Calculated properties

[HSE06+D3(BJ)//r2SCAN+rVV10] 4-atom silver nucleus on the clean AlN(10-10) surface, lowest-energy structure found, unreacted with the surface (remark: the same calculation in r2SCAN+rVV10 missed its lab check): −E_form per atom of the adsorbed cluster, relative to isolated adatoms (positive = stable) = 0.68 eV, cohesive energy per atom of the adsorbed cluster, including its bonding to the surface, vs. free atoms (positive = bound) = 2.25 eV, fragmentation energy into adsorbed clusters of 2 and 2 atoms = 0.31 eV
[PBEsol] 2-atom molybdenum cluster supported on bare β-Si3N4(0001), lowest-energy structure found, unreacted with the surface (remark: the same calculation in r2SCAN+rVV10 missed its lab check; an atom lies within the surface; the surface is metastable, as it has a lower form): −E_form per atom of the adsorbed cluster, relative to isolated adatoms (positive = stable) = 0.51 eV, ΔE for detaching one adatom to infinite separation on the surface = 1.02 eV, ΔE per atom relative to bulk metal = 0.60 eV, cohesive energy per atom of the adsorbed cluster, including its bonding to the surface, vs. free atoms (positive = bound) = 6.52 eV